clean (111) surface of rhodium, N atom (in a molecule with no bond to the surface; bonded to 2 C and Si) of intact adsorbed SiH3(NiPr2), θ = 1.01 nm⁻² | r2SCAN ΔSCF on r2SCAN+rVV10 geometries (remark: its lab check passed, but had no case like this; at best metastable, as a reacted form is lower; the hole is probably overscreened in this small cell) | N 1s core-level binding energy relative to EF (calibrated against one experimental peak): 397.91 eV
Cl_i point defect near the interface of a-HfO2 on a-InGaZn4O7, 3.2 Å into the amorphous InGaZn4O7 from interface 2, bonded to 3 Hf + 1 In + 1 Zn at charge +3, bonded to 2 Zn at charge -1 | HSE06 (remark: one site in one model; a metastable level; this method missed its lab check; includes rebonding) | vertical defect level above the valence band edge of amorphous InGaZn4O7, charge state 0 to -1: 3.05 eV | relaxation energy after the vertical transition from charge 0 to -1: 1.62 eV | mass-weighted displacement ΔQ between charge states 0 and -1: 13.5 amu^½ Å
rutile GeO2 (P42/mnm), Al on Ge's site next to N on O's site, charge +4, C1 symmetry, local vibrational mode: the 3rd highest of 4 found about its light atoms, mainly a stretch of O-Al | r²SCAN (remark: the defect has a further local mode, which wasn't calculated; further local modes may be missing) | mode kinetic energy fraction on O at 1.70 Å from the defect's Al: 0.54 | kinetic energy distribution (KED) fraction for the Al atom in the defect: 0.26 | kinetic energy fraction of the mode localized on an O atom near the defect: 0.10 | tilt of the defect Al atom's oscillation direction away from the c-axis: 89 deg
decomposition of N2O* to N2* + O* on the (0001) surface of ruthenium precovered with ethylbenzene at 1.3 molecules per square nanometer, 1.59 nm² cell, PhEt: ethylbenzene | r2SCAN+rVV10//rev-vdW-DF2 (remark: not checked against measurements) | reaction energy at infinite separation of the adsorbed species: -2.78 eV
boron nitride (BN) (F-43m), B-on-N antisite defect, spin state with total moment 0 μB for defect charge +4 and 1 μB for defect charge +3 | DD-r2SCAN + one-dimensional multiphonon theory with HSE06 coupling (remark: one charge is never the lowest (negative U); an unsure charge correction; the repulsion is overstated; such values missed their lab check badly, and real capture can be far faster) | σp (direct multiphonon, 300 K, q = +3): 1.1e-23 cm²
4H-SiC (P63mc), Si on C's site next to a vacancy of C, on the hexagonal site of C and the quasi-cubic site of C, net spin 0 μB at charge 0 and 1 μB at charge -1 | DD-r2SCAN + one-dimensional multiphonon theory with HSE06 coupling (remark: from an extrapolated curve; such values missed their lab check badly, and real capture can be far faster) | σn (direct multiphonon, 300 K, q = 0): 4.2e-16 cm²
metathesis reaction ZrCl4 + BBr3 → ZrBrCl3 + BBr2Cl in the gas phase | ωB97X-D3(BJ) | newly formed Zr–Br bond distance in product 1: 2.46 angstrom | Mayer bond order of the new Zr-Br bond in the first product: 1.12 | Hirshfeld stockholder charge on the first product's zirconium atom: 0.60 e | r_B–Cl (new bond in product 2): 1.73 angstrom | MBO(B–Cl) for the new bond in the second product: 1.36 | Hirshfeld (stockholder) charge on the second product's B atom: 0.11 e
one Hf atom on substrate-free monolayer 1H-MoSe2 with a Mo-centred vacancy complex that includes all six Se neighbours, three from each face, relaxed adsorption geometry | r2SCAN+rVV10 | Bader charge of Hf: 1.65 e | atomic moment of hafnium by Hirshfeld analysis: 0.02 Bohr magnetons | N↑ − N↓: 2 Bohr magnetons | nearest-neighbor Hf–Se distance: 2.68 angstrom | nearest-neighbor Hf–Mo distance: 3.06 angstrom
SiH3(NiPr2) on pristine TiN(111) with an outermost Ti layer, associative (non-dissociative) adsorption at 1.08 nm⁻² | r2SCAN+rVV10 (remark: the slab's magnetism is unchecked; the slab's magnetism is probably much exaggerated; at best metastable, as a reacted form is lower in r2SCAN+rVV10) | adsorbate charge state from Bader charge analysis (net charge, electron gain negative): -1.46 e | ΔWF on adsorption: -1.31 eV | modulus of the adsorbate's Hirshfeld-projected spin magnetic moment: 0.51 Bohr magnetons
dissociation of adsorbed HCOOH into adsorbed CHOH and O on (CH3)3CN-precovered Mo(110) (2.9 (CH3)3CN per nm²), simulation cell of 1.75 nm² in the surface plane | optB88-vdW//rev-vdW-DF2 (remark: the same calculation in rev-vdW-DF2 missed its lab check on clean surfaces' barriers; the clean surface's cell may differ in width) | ΔEa,app (covered − clean), with gas-phase reference states: 0.40 eV
α-cristobalite SiO2(101) with a single-silanol density of 4.9 nm⁻², band of the twist of CH2 bonded to C and Mo (mixed with the rock of CH3 bonded to C; one mode per cell) at the reacting site after the step O-MoCl4* + BEt3 → O-MoEtCl3* + BEt2Cl (earlier: MoCl5 binds at O-H and loses Cl as HCl), lateral cell size 1.6 nm² | r2SCAN+rVV10 (remark: not checked against measurements; the product may have lower forms) | per-cell infrared absorption intensity for light polarized normal to the surface: 1.4 km/mol
zinc blende ZnSe, Ge atom occupying a Zn lattice site, spin state with total moment 1 μB for defect charge +1 and 0 μB for defect charge 0 | HSE06 (remark: from an extrapolated curve; such barriers missed their lab check, and real ones can be far lower) | Eb,n (classical, CC diagram, q = +1 before capture): 0.25 eV
O vacancy near the interface of SiO2 on Si0.75Ge0.25(001) at the in-plane lattice constant of Si, site with bonds to 2 Si in the amorphous SiO2 layer, 0.4 Å from interface 1, EF at the top of the Si0.75Ge0.25 valence band, with respect to O2 molecules | r²SCAN (remark: one site in one model; not checked against measurements) | formation energy of the +2 charge state: 8.22 eV | formation energy of the +1 charge state: 7.93 eV | formation energy of the 0 charge state: 5.04 eV
aqueous conversion of [Sc(C6H4O2)2(H2O)2]⁻ (distorted octahedral, singlet, ligand bound by 4 phenolic O) to [Sc(C6H4O2)2(H2O)3]⁻ (octahedral, singlet, ligand bound by 3 phenolic O), balanced by liquid water; ligand, in any protonation state: catecholate | LC-ωPBE-D3(BJ)/SMD//B3LYP-D4 with no outer waters (remark: not checked against measurements) | standard-state Gibbs free energy change (25 °C): 34.6 kJ/mol
AlN2Ti (I41/amd), Os atom occupying a N lattice site, atomically ordered alloy | PBEsol on r2SCAN geometries (remark: not checked against measurements) | E_sol(Os) vs. bulk Os and N2: 10.24 eV
amorphous indium gallium zinc oxide with an atomic ratio of In:Ga:Zn = 10:1:1, O atom (bonded to 3 In at 2.10 to 2.14 Å), defect-free, melt-quenched sample 7 | HSE06 on r2SCAN geometries (remark: such values missed their lab check; a learned potential made the glass) | ¹⁷O quadrupole coupling constant (C_Q): 2.92 MHz
titanium (Ti) (P63/mmc), Fe on a lattice site | PBEsol on r2SCAN geometries (remark: not checked against measurements) | solution energy of Fe relative to bulk Fe: 0.49 eV
amorphous indium gallium zinc oxide with an atomic ratio of In:Ga:Zn = 3:1:1, In atom (bonded to 5 O; 3.99 Å from the defect) at an O vacancy (charge 0; the missing O was bonded to 2 In, 1 Ga and 1 Zn; nearest metals Ga at 1.4 Å, In at 2.0 Å, In at 2.2 Å, Zn at 2.6 Å and Ga at 3.2 Å) | LAK on r2SCAN geometries (remark: such values missed their lab check, which had only other elements; a learned potential made the glass; it may ionize in a larger cell) | indium-115 quadrupolar coupling C_Q: 215 MHz
amorphous Ga-Zn-O with Ga:Zn = 2:1, O atom (neighbours Ga at 1.85 Å (which has 4 O), Ga at 1.87 Å (5 O), Zn at 1.98 Å (4 O); 3.85 Å from the defect) at interstitial H (charge -1; as H on metal; nearest metals Ga at 1.6 Å, Ga at 2.0 Å, Ga at 2.5 Å, Ga at 3.1 Å and Zn at 3.4 Å) | r²SCAN (remark: not checked against measurements; a learned potential made the glass; usually not the lowest form at this charge; without the cell's charged background, about 0.2 eV higher per unit of positive charge; with the core hole its sign may differ) | O 1s XPS binding energy shift (initial-state approximation) referenced to the mean of all O sites in the defect-free film: -0.33 eV | initial-state O 1s core-level binding energy shift relative to the same atom in the defect-free structure: -0.54 eV
one extra Sr atom in porous carbon-doped silicon oxide (SiCOH) with two methyl groups for each three Si, EF = E_CBM − Eg/2 | PBEsol on r2SCAN geometries (remark: not checked against measurements; the glass is a bond-switching model) | equilibrium charge state: 2 e
fluorine substituting for oxygen in amorphous indium gallium zinc oxide (In:Ga:Zn = 2:1:3), on a fourfold-coordinated O site with Zn (1.98, 2.08 Å) and In (2.17, 2.22 Å) neighbors in the defect-free host | DD-PBE0 (remark: a learned potential made the glass; not checked against measurements; one site in one model) | Fermi level, counted upwards from the conduction band minimum, at which the ion takes two electrons and parts into a neutral O vacancy and a distant ion (charge +1): 0.69 eV
Bi_2 on clean RuO2(110), lowest-lying isomer found, unreacted with the support | RPBE (remark: the same calculation in r2SCAN+rVV10 missed its lab check; the slab's magnetism may be an artefact) | Eb/n relative to isolated adatoms (positive = attractive): 0.55 eV | E_(N−1) + E1 − EN (adsorbed clusters and isolated adatom): 1.10 eV | average energy per atom needed to remove all atoms of the cluster from the surface to vacuum as free atoms: 2.25 eV
monoclinic HfO2(001) after fluorination, with 7.6 F atoms/nm² in bridge sites, surface Hf atom (bonded to 5 O and 2 F, and to F of the adsorbate; 1.4 Å below the adsorbate-free surface's top heavy atom) beside intact adsorbed BF3, θ = 0.95 nm⁻² | HSE06 ΔSCF on r2SCAN+rVV10 geometries (remark: its lab check passed, but had no case like this; one of several forms of this termination; the surface is metastable, as it has a lower form; its calibration, in a metal, may not carry over; less sure for a transition metal in a compound) | BE(Hf 4f7/2) relative to E_vac of the surface prior to adsorption (single-line experimental calibration): 23.36 eV
2H-tungsten diselenide, complex of a Cl atom occupying a Se lattice site and an O atom occupying a Se lattice site, 2H polytype, at the measured lattice, charge 0, Cs symmetry, local vibrational mode: the 3rd highest of 4 | r²SCAN | harmonic wavenumber ν̃: 499 cm^-1 | ω_harm (72-site cell, 1 k-point): 492 cm^-1 | harmonic vibrational frequency with ¹⁸O substituted for ¹⁶O at the defect O atom: 473 cm^-1 | harmonic vibrational wavenumber of the ³⁷Cl-labelled defect (³⁷Cl for ³⁵Cl on the defect's own Cl): 499 cm^-1
corundum (alumina), complex of a C atom occupying an O lattice site and an Y atom occupying an Al lattice site, charge state +3, C1 symmetry | RPBE at r2SCAN's lattice | average C–O bond length over 2 bonds to the defect C: 1.427 angstrom
gas-phase reaction MoCp2 + Si(OOH)(OSiH3)3 → MoH(OOSi(OSiH3)3)Cp2, second reactant: a molecular model of a hydroperoxide; surface modeled: silica | ωB97X-D3(BJ) | ΔS‡ for the triplet channel referenced to the isolated reactants (T = 298 K, p = 1 bar): -216.2 J/(mol K) | zero-point component of ΔH‡ for the S = 1 pathway vs. separated reactants: -3.8 kJ/mol
interstitial H in amorphous In-Sn oxide (In:Sn = 5:1), 155-atom sample no. 5 | r²SCAN (remark: a learned potential made the glass; not checked against measurements) | E_mean over all O sites − E_min (lowest found), charge state +1: 0.84 eV | σE over all O sites, q = +1: 0.34 eV
bare amorphous InGaZnO4, Hf atom (in C4H12HfN2; bonded to 2 N, and to 3 O of the surface) of the adsorbed product of the step Hf(NMe2)3* → Hf(NMe2)2* + NMe2* (earlier: Hf(NMe2)4 dissociates at its bond to NMe2), coverage 0.86 per nm² | HSE06 ΔSCF on r2SCAN+rVV10 geometries (remark: not checked against measurements; one small patch, and a learned potential made the glass; the product may have lower forms; less sure for a transition metal in a compound) | Hf 4f7/2 binding energy shift relative to Hf bonded to 4 N in gas-phase Hf(NMe2)4: 1.04 eV
Al(C2H5)3F adsorbed on Al/Ru-terminated RuAl(110) | r2SCAN+rVV10//rev-vdW-DF2 (remark: the same calculation in rev-vdW-DF2 missed its lab check; a bond is so stretched that an adsorbate may be little more than its pieces; some starts fell apart, so it may be short-lived; the slab's lower magnetic state isn't used) | ΔE_form (ref. Al(s), CH4(g), HF(g), H2(g)): 0.86 eV
a-In2O3, O atom (bonded to 3 In; 3.77 Å from the defect) at an O vacancy with one H 2.8 Å away (charge -1; as H on metal; the missing O was bonded to 4 In; the metals nearest to the vacant site are In at 1.8 Å, In at 2.1 Å, In at 2.1 Å, In at 2.6 Å and In at 3.7 Å) | r²SCAN (remark: such values missed their lab check; a learned potential made the glass; it may ionize in a larger cell; metals trap two of the electrons, and in HSE06 such forms are almost never as stable as charge +1) | ¹⁷O quadrupole coupling constant (C_Q): 4.29 MHz | quadrupole asymmetry parameter η: 0.12
CHC adsorbed on N-precovered Ir(111) with 3.9 N atoms per nm², simulation cell of 1.03 nm² in the surface plane | rev-vdW-DF2 | nearest-neighbour C_ads–Ir_surf distance: 1.91 angstrom | internal C-C bond length of the adsorbate: 1.34 angstrom | C–H bond length in the adsorbate: 1.09 angstrom
aqueous Ge(OH)3-OGe(OH)3 + F⁻ reaction (Ge–O cleavage, GeO2 cluster model), no added explicit waters, c(etchant) = 1 mol dm⁻³, via an associative pathway | r2SCAN-D4/SMD//B3LYP-D4 (remark: this method missed its lab check; the vibrations don't confirm a saddle; with so few waters the separated reactants lie too high, so the etchant seems too reactive) | free energy of the second transition state (Ge–O bond breaking) relative to the isolated reactants at 25 °C: -32.4 kJ/mol